Simulation summary

Compound  System  Method  Remark  Result
amorphous In-Ga-Zn oxide (In:Ga:Zn = 1:3:2)  O atom (bonded to 3 Ga; 3.68 Å from the defect) at an O vacancy holding one H (charge -1; as H on metal; the missing O was bonded to 2 Ga and 1 Zn; nearest metals Zn at 1.2 Å, Ga at 1.8 Å, Ga at 2.2 Å, Zn at 3.1 Å and Zn at 3.6 Å)  DFT (r2SCAN)  not checked against measurements; a learned potential made the glass; metals trap two of the electrons, and in HSE06 such forms are almost never as stable as charge +1; includes a lasting rearrangement of the glass; without the cell's charged background, about 0.2 eV higher per unit of positive charge; with the core hole its sign may differ  initial-state O 1s core-level binding energy shift relative to the O average in the defect-free film 0.13 eV; initial-state contribution to the O 1s binding energy shift, referenced to the same atom with no defect present 0.19 eV
InGaZnO₄ (amorphous, low density, 5.53 g/cm³)  O atom (bonded to 2 In and 2 Ga; 2.83 Å from the defect) at an O vacancy holding two H (charge +2; as one H on metal and a hydroxyl; the missing O was bonded to 3 In and 1 Ga; nearest metals Ga at 1.9 Å, In at 2.3 Å, In at 2.4 Å, In at 2.6 Å and In at 3.5 Å)  DFT (r2SCAN)  not checked against measurements; a learned potential made the glass; includes a lasting rearrangement of the glass; without the cell's charged background, about 0.2 eV higher per unit of positive charge; with the core hole its sign may differ  initial-state O 1s core-level binding energy shift relative to the O average in the defect-free film 0.63 eV; initial-state contribution to the O 1s binding energy shift, referenced to the same atom with no defect present 0.26 eV
amorphous In-Ga-Zn oxide (In:Ga:Zn = 1:2:1)  O atom (bonded to 1 In, 1 Ga and 1 Zn; 2.67 Å from the defect) at an O vacancy holding one H (charge -1; as H on metal; the missing O was bonded to 1 In and 2 Ga; nearest metals Ga at 1.9 Å, In at 2.5 Å, Ga at 2.7 Å, In at 3.0 Å and In at 3.6 Å)  DFT (r2SCAN)  not checked against measurements; a learned potential made the glass; metals trap two of the electrons, and in HSE06 such forms are almost never as stable as charge +1; includes a lasting rearrangement of the glass; without the cell's charged background, about 0.2 eV higher per unit of positive charge; with the core hole its sign may differ  initial-state O 1s core-level binding energy shift relative to the O average in the defect-free film -0.27 eV; initial-state contribution to the O 1s binding energy shift, referenced to the same atom with no defect present 0.01 eV
amorphous In-Ga-Zn oxide (In:Ga:Zn = 1:3:6)  O atom (neighbours Ga at 1.83 Å (which has 4 O), Zn at 2.05 Å (4 O), Zn at 2.20 Å (4 O), In at 2.24 Å (5 O); 3.28 Å from the defect) at an O vacancy (charge +2; the missing O was bonded to 1 Ga and 3 Zn; nearest metals Zn at 2.1 Å, Zn at 2.4 Å, Ga at 2.5 Å, Ga at 2.9 Å and Zn at 3.2 Å)  DFT (r2SCAN)  not checked against measurements; a learned potential made the glass; the structure isn't a minimum in HSE06; includes a lasting rearrangement of the glass; without the cell's charged background, about 0.2 eV higher per unit of positive charge; with the core hole its sign may differ  initial-state O 1s core-level binding energy shift relative to the O average in the defect-free film 0.27 eV; initial-state contribution to the O 1s binding energy shift, referenced to the same atom with no defect present 0.70 eV
amorphous In-Ga-Zn-O (In:Ga:Zn = 2:1:2)  O atom (bonded to 3 In and 1 Ga; 3.28 Å from the defect) at an O vacancy holding one H (charge +1; as H on metal; the missing O was bonded to 1 In, 1 Ga and 2 Zn; nearest metals Zn at 2.0 Å, Zn at 2.0 Å, Ga at 2.2 Å, In at 2.9 Å and Zn at 3.1 Å)  DFT (r2SCAN)  not checked against measurements; a learned potential made the glass; includes a lasting rearrangement of the glass; without the cell's charged background, about 0.2 eV higher per unit of positive charge; with the core hole its sign may differ  initial-state O 1s core-level binding energy shift relative to the O average in the defect-free film 0.10 eV; initial-state contribution to the O 1s binding energy shift, referenced to the same atom with no defect present 0.24 eV
amorphous In-Ga-Zn oxide (In:Ga:Zn = 3:1:1)  O atom (bonded to 3 In; to 4 In without the defect; 3.31 Å from the defect) at an O vacancy (charge +2; the missing O was bonded to 3 In and 1 Ga; nearest metals Ga at 2.1 Å, In at 2.5 Å, In at 2.5 Å, In at 2.7 Å and In at 3.3 Å)  DFT (r2SCAN)  not checked against measurements; a learned potential made the glass; without the cell's charged background, about 0.2 eV higher per unit of positive charge; with the core hole its sign may differ  initial-state O 1s core-level binding energy shift relative to the O average in the defect-free film -0.09 eV; initial-state contribution to the O 1s binding energy shift, referenced to the same atom with no defect present -0.07 eV
amorphous In-Ga-Zn-O (In:Ga:Zn = 4:2:3)  O atom (bonded to 1 In and 2 Zn; 3.66 Å from the defect) at an O vacancy (charge +2; the missing O was bonded to 3 In; nearest metals In at 2.3 Å, In at 2.4 Å, In at 2.7 Å, Ga at 3.0 Å and Zn at 3.1 Å)  DFT (r2SCAN)  not checked against measurements; a learned potential made the glass; includes a lasting rearrangement of the glass; without the cell's charged background, about 0.2 eV higher per unit of positive charge; with the core hole its sign may differ  initial-state O 1s core-level binding energy shift relative to the O average in the defect-free film -0.12 eV; initial-state contribution to the O 1s binding energy shift, referenced to the same atom with no defect present 0.07 eV
amorphous oxide of In and Ga in the atomic ratio 2:1  O atom (bonded to 2 In and 2 Ga; 2.82 Å from the defect) at an O vacancy holding two H (charge 0; as two H on metals; the missing O was bonded to 3 In and 1 Ga; nearest metals Ga at 1.9 Å, In at 2.2 Å, In at 2.3 Å, In at 2.5 Å and In at 3.4 Å)  DFT (r2SCAN)  not checked against measurements; a learned potential made the glass; with the core hole its sign may differ  initial-state O 1s core-level binding energy shift relative to the O average in the defect-free film 0.39 eV; initial-state contribution to the O 1s binding energy shift, referenced to the same atom with no defect present -0.02 eV
amorphous In-Ga-Zn-O (In:Ga:Zn = 2:1:1)  O atom (bonded to 2 In, 1 Ga and 1 Zn; 3.41 Å from the defect) at an O vacancy (charge 0; the missing O was bonded to 1 In, 1 Ga and 2 Zn; nearest metals In at 1.5 Å, Ga at 1.8 Å, Zn at 1.8 Å, Zn at 2.8 Å and Ga at 3.7 Å)  DFT (r2SCAN)  not checked against measurements; a learned potential made the glass; with the core hole its sign may differ  initial-state O 1s core-level binding energy shift relative to the O average in the defect-free film -0.01 eV; initial-state contribution to the O 1s binding energy shift, referenced to the same atom with no defect present 0.02 eV
amorphous oxide of In and Zn in the atomic ratio 1:1  O atom (neighbours In at 2.02 Å (which has 4 O), In at 2.04 Å (5 O), In at 2.27 Å (6 O)), undefected host, quenched structure no. 2  DFT (r2SCAN)  not checked against measurements; a learned potential made the glass  initial-state O 1s core-level binding energy shift relative to the O average in the defect-free film 0.08 eV
amorphous oxide of Ga and Zn in the atomic ratio 1:2  O atom (bonded to 1 Ga and 3 Zn; 2.71 Å from the defect) at interstitial H (charge +1; as a hydroxyl; nearest metals Zn at 2.3 Å, Zn at 2.4 Å, Ga at 2.5 Å, Zn at 2.5 Å and Zn at 2.6 Å)  DFT (r2SCAN)  not checked against measurements; a learned potential made the glass; without the cell's charged background, about 0.2 eV higher per unit of positive charge; with the core hole its sign may differ  initial-state O 1s core-level binding energy shift relative to the O average in the defect-free film 0.36 eV; initial-state contribution to the O 1s binding energy shift, referenced to the same atom with no defect present 0.13 eV
amorphous In-Ga-Zn-O (In:Ga:Zn = 2:3:1)  O atom (bonded to 1 In and 2 Ga; 3.58 Å from the defect) at interstitial H (charge +1; as a hydroxyl; nearest metals Ga at 2.4 Å, Ga at 2.5 Å, Ga at 2.8 Å, Ga at 2.8 Å and In at 3.2 Å)  DFT (r2SCAN)  not checked against measurements; a learned potential made the glass; without the cell's charged background, about 0.2 eV higher per unit of positive charge; with the core hole its sign may differ  initial-state O 1s core-level binding energy shift relative to the O average in the defect-free film -0.11 eV; initial-state contribution to the O 1s binding energy shift, referenced to the same atom with no defect present 0.14 eV
amorphous In-Ga-Zn-O (In:Ga:Zn = 5:1:3)  O atom (bonded to 2 In and 1 Ga; 3.02 Å from the defect) at an O vacancy (charge 0; the missing O was bonded to 3 In and 1 Ga; nearest metals In at 2.0 Å, In at 2.1 Å, In at 2.3 Å, Ga at 2.6 Å and In at 3.5 Å)  DFT (r2SCAN)  not checked against measurements; a learned potential made the glass; it may ionize in a larger cell; with the core hole its sign may differ  initial-state O 1s core-level binding energy shift relative to the O average in the defect-free film -0.50 eV; initial-state contribution to the O 1s binding energy shift, referenced to the same atom with no defect present -0.21 eV
amorphous oxide of In and Zn in the atomic ratio 5:1  O atom (bonded to 3 In; 3.08 Å from the defect) at interstitial H (charge -1; as H on metal; nearest metals In at 1.9 Å, In at 2.3 Å, Zn at 2.6 Å, Zn at 2.9 Å and In at 3.2 Å)  DFT (r2SCAN)  not checked against measurements; a learned potential made the glass; usually not the lowest form at this charge; without the cell's charged background, about 0.2 eV higher per unit of positive charge; with the core hole its sign may differ  initial-state O 1s core-level binding energy shift relative to the O average in the defect-free film 0.02 eV; initial-state contribution to the O 1s binding energy shift, referenced to the same atom with no defect present 0.05 eV
amorphous Ga2O3  O atom (bonded to 3 Ga; 2.58 Å from the defect) at an O vacancy (charge 0; the missing O was bonded to 3 Ga; nearest metals Ga at 1.4 Å, Ga at 1.5 Å, Ga at 2.3 Å, Ga at 3.2 Å and Ga at 3.6 Å)  DFT (r2SCAN)  not checked against measurements; a learned potential made the glass; with the core hole its sign may differ  initial-state O 1s core-level binding energy shift relative to the O average in the defect-free film 0.13 eV; initial-state contribution to the O 1s binding energy shift, referenced to the same atom with no defect present -0.05 eV
amorphous oxide of In and Zn in the atomic ratio 2:1  O atom (bonded to 3 In and 1 Zn; 2.84 Å from the defect) at an O vacancy holding two H (charge +2; as one H on metal and a hydroxyl; the missing O was bonded to 4 In; nearest metals In at 2.1 Å, In at 2.2 Å, In at 2.7 Å, In at 3.1 Å and In at 3.5 Å)  DFT (r2SCAN)  not checked against measurements; a learned potential made the glass; without the cell's charged background, about 0.2 eV higher per unit of positive charge; with the core hole its sign may differ  initial-state O 1s core-level binding energy shift relative to the O average in the defect-free film 0.13 eV; initial-state contribution to the O 1s binding energy shift, referenced to the same atom with no defect present 0.04 eV